DFT results

1. intermediate in the gas-phase ligand-exchange reaction MoCl$_5$ + AlI$_3$ → MoCl$_4$I + AlClI$_2$, doublet, with both the old and the new bonds: ωB97M-V//ωB97X-D3(BJ) (remark: not checked against measurements) enthalpy relative to the separated reactants at 298 K -95.9 kJ/mol
2. layered hexagonal AlN alloyed with Er (4.17% of the cation sublattice), flat layers imposed, zero pressure, one Al$_{46}$Er$_2$N$_{48}$ SQS: r²SCAN+rVV10 (remark: not checked against measurements) a-axis lattice parameter 3.318 Å, cell parameter c 4.186 Å
3. amorphous In-Ga-Zn-O (In:Ga:Zn = 2:1:2), In atom (bonded to 5 O at 2.04 to 2.26 Å), sample 3, generated by quenching, no defect introduced: LAK on r²SCAN geometries (remark: such values missed their lab check, which had only other elements; a learned potential made the glass) indium-115 quadrupolar coupling C_Q 298 MHz
4. the gas-phase dissociative electron attachment e⁻ + VCl3(SMe) → VCl3 + SMe⁻: B2GP-PLYP-D3(BJ)//ωB97X-D3(BJ) (remark: not checked against measurements) reaction threshold energy from thermochemistry at 0 K 0.98 eV
5. amorphous In-Zn oxide (In:Zn = 1:2), Zn atom (bonded to 5 O; to 4 O without the defect; 3.99 Å from the defect) at an O vacancy holding one H (charge +1; as H on metal; the missing O was bonded to 2 In and 2 Zn; nearest metals Zn at 2.0 Å, Zn at 2.1 Å, In at 2.1 Å, In at 2.4 Å and Zn at 3.4 Å): r²SCAN (remark: such values missed their lab check; a learned potential made the glass) ⁶⁷Zn NQCC (C_Q) -15.5 MHz, η$_Q$ 0.89
6. AlRh (space group Pm-3m), V_Al–N complex, 4 Al and 1 Rh around N, one Rh hop giving V_Rh + Rh_Al, vacancy E$_f$ included, N uptake from NH$_3$ with H$_2$ evolution, removed Al relative to its elemental phase: r²SCAN (remark: not checked against measurements) dissolution energy neglecting zero-point vibrations 5.86 eV, dissolution energy including zero-point vibrational energy 5.44 eV
7. zinc-blende GaAs (space group F-43m), As on Ga's site, net spin 1 μB at charge +1 and 0 μB at charge 0: r²SCAN (remark: this level is far from its measurements; such energies were too low in their lab check) photon energy of vertical emission on electron capture at charge +1, if radiative 0.26 eV, vertical photoionisation energy for electron release from charge state 0 0.47 eV, E$_{em}$ for hole capture at q = 0 (vertical, if radiative) 0.48 eV, vertical hole photoionization energy of the defect in charge state +1 0.70 eV
8. glassy InGaZnO$_4$, O atom (bonded to 1 In, 1 Ga and 1 Zn; 3.65 Å from the defect) at an O vacancy (charge 0; the missing O was bonded to 2 In and 2 Zn; nearest metals In at 1.4 Å, Zn at 1.8 Å, In at 2.4 Å, Zn at 2.8 Å and In at 3.8 Å): HSE06 on r²SCAN geometries (remark: such values missed their lab check; a learned potential made the glass) ¹⁷O quadrupolar coupling constant C_Q 5.34 MHz
9. Si(111) with one H bonded to every outermost Si atom, etch step (*Si)SiH3 + HF(g) → *SiH + SiH3F(g) (HF breaking the last Si-Si back bond), A = 1.15 nm² per surface cell: transition-state theory on HSE06-D3(BJ)//r²SCAN+rVV10 (remark: r2SCAN+rVV10 missed its lab check on barriers) log10 of the rate per vacant site in s⁻¹ for barrier crossing from the gas phase, 1 Torr and 25 °C -20.8, log10 of the rate per vacant site in s⁻¹ for barrier crossing from the gas phase, 1 Torr and 250 °C -10.8, log10 of the rate per vacant site in s⁻¹ for barrier crossing from the gas phase, 1 Torr and 600 °C -5.3, log10 of the surface reaction rate constant in s⁻¹ at 25 °C, from the adsorbed state -13.9
10. gaseous HfCl4(NH3), name: amminetetrachlorohafnium: ωB97M-V without VV10//ωB97X-D3(BJ) dipole moment μ 5.50 D
11. wurtzite ZnO (space group P63mc), interstitial O, charge +1, spin 1/2, about C1 symmetry, nucleus: O with 4 Zn at 1.93 to 1.98 Å, 2.86 Å from the atom with the most spin: r²SCAN on HSE06 geometries (remark: in a test radical the isotropic part was over 25% off the all-electron value) isotropic hyperfine parameter a for ¹⁷O -7.25 MHz, ¹⁷O anisotropic hfi parameter (A∥ − a)/2 -4.93 MHz
12. amorphous In-Ga-Zn-O (In:Ga:Zn = 4:1:1), O atom (bonded to 2 In, 1 Ga and 1 Zn; to 2 In and 1 Ga without the defect; 3.44 Å from the defect) at an O vacancy holding two H (charge +2; as one H on metal and a hydroxyl; the missing O was bonded to 2 In, 1 Ga and 1 Zn; nearest metals In at 1.6 Å, Ga at 2.4 Å, In at 2.5 Å, Zn at 2.8 Å and In at 3.7 Å): r²SCAN (remark: such values missed their lab check; a learned potential made the glass) ¹⁷O quadrupolar coupling constant C_Q 2.41 MHz, η$_Q$ 0.72
13. theta-Al$_2$O$_3$, nearest-neighbor Hf$_\text{Al}$–Si$_\text{Al}$ pair, charge -1, Cs symmetry, atom: the defect's Si, with 4 O as neighbours: r²SCAN Einstein wavenumber ν̃_E in the stiffest direction with the remaining atoms held fixed 523 1/cm, Einstein wavenumber along the intermediate principal axis (all other atoms fixed) 494 1/cm, lowest vibrational wavenumber from the single-atom partial Hessian (all other atoms frozen) 479 1/cm
14. Σ17 [001](530) STGB of an fcc gold bicrystal: RPBE (remark: the same calculation in r2SCAN missed its lab check) GB energy 0.346 J/m²
15. pristine Ru(0001), reaction [C7H5O]* + Hf(NMe2)4 → NMe2* + [C7H5O]Hf(NMe2)3* (Hf(NMe2)4 = tetrakis(dimethylamido)hafnium) at a full inhibitor layer of benzaldehyde (bound by benzaldehyde → C7H5O* + ½ H2; 2.5 per nm²), 10 Pa gas pressure, 1.57 nm² cell: transition-state theory on r²SCAN+rVV10 (remark: not checked against measurements; from a constrained structure, not a true saddle; with estimated vibrations) log10 of the frequency factor for reaction of the adsorbed molecule in s⁻¹ at 250 °C 8.6, log10 of the forward rate constant from the adsorbed state (s⁻¹) at 250 °C -11.9
16. missing O atom near the interface of amorphous HfO$_2$ with amorphous In$_2$O$_3$, 0.3 Å into the amorphous In2O3 from interface 2, total charge 0, reaction: the O vacancy + H2 → 2 H on its cations: HSE06 + transition-state theory with a kT/h prefactor (remark: one path at one site in one model; not checked against measurements) log10 of the backward rate constant in s⁻¹, including ZPE correction, at 125 °C 2.6, log10 of the backward rate constant in s⁻¹, including ZPE correction, at 400 °C 7.1
17. HCO(a) → CO(a) + H(a) on the Si-terminated (112) face of the tetragonal polymorph of WSi$_2$: harmonic transition-state theory on optB88-vdW//rev-vdW-DF2 (remark: the same calculation in rev-vdW-DF2 missed its lab check on barriers) log10 k$_{fwd}$ (s⁻¹) at 200 °C 3.0, log10 k$_{fwd}$ (s⁻¹) at 300 °C 5.0, log10 k$_{fwd}$ (s⁻¹) at 400 °C 6.5, log₁₀(k_−1/s⁻¹), reverse step, per site with θ = 1 for each reacting adsorbate, T = 300 °C 4.0
18. a single Mo adatom on Pt(111): r²SCAN+rVV10 (remark: the program warned about an electronic state) nearest-neighbour distance to Pt at the preferred adsorption site 2.32 Å, height h at the preferred adsorption site, above the top atom of the clean surface 1.54 Å, net atomic charge from Bader analysis at the most stable site 1.04 e, abs(m$_s$) of the adatom from Hirshfeld partitioning, lowest-energy adsorption site 0.00 μB, energy in the hcp hollow less that in the fcc hollow 0.150 eV
19. the reaction CH3NCCH2* → CH2CNCH2* + H* on Si-terminated NiSi2(111): optB88-vdW//rev-vdW-DF2 (remark: the same calculation in rev-vdW-DF2 missed its lab check) barrier height from the adsorbed reactant to the transition state 1.16 eV, transition-state level on the energy profile, with the gas-phase reactant as zero -0.94 eV
20. oxygen interstitial near the heterointerface of an amorphous Al$_2$O$_3$ film on amorphous InGa$_3$Zn$_2$O$_8$, 2.9 Å from interface 2 in a-Al$_2$O$_3$, bonded to 2 O for q = +2 and to 3 Al for q = -2: HSE (remark: one site in one model; this method missed its lab check) A$_{iso}$(17O) of the atom with the highest spin population, q = -1 -46.4 MHz
21. CuAu-ordered GaAlAs2 (space group P-4m2), Ti on Al's site, an ordered alloy: DD-RSH-CAM (remark: this method missed its lab check) highest stable charge state 1 e, minimum stable charge q$_{min}$ -1 e
22. Heusler ZnNi$_2$Ge: r²SCAN + SOC (remark: not checked against measurements) total Fermi surface area, summed over both spins 42.5 Å⁻², ⟨v$_F$⟩ 7.07 ×10⁵ m/s, g(E$_F$), electronic density of states per atom at the Fermi level 0.440 states/(eV atom)
23. gaseous GeMe(OMe)2, name: dimethoxo(methyl)germanium: ωB97M-V without VV10//ωB97X-D3(BJ) (remark: not checked against measurements) electronic contribution to the mean static polarizability 12.2 Å3
24. the reaction Ta(CH3)3Cl2* → Ta(CH2)(CH3)2Cl2* + H* on Si-terminated TaSi2(10-12): optB88-vdW//rev-vdW-DF2 (remark: the same calculation in rev-vdW-DF2 missed its lab check; the barrier may be too low, as DFT didn't follow the whole path) barrier height from the adsorbed reactant to the transition state 0.53 eV, transition-state level on the energy profile, with the gas-phase reactant as zero -0.55 eV